ZrTi3C2 [P-3m1, #164], neutral Zr vacancy, 36 atoms per supercell by DFT-r2SCAN → average displacement of first-nearest-neighbor atoms away from the defect site 0.057 angstrom, greatest distance moved by any host atom 0.083 angstrom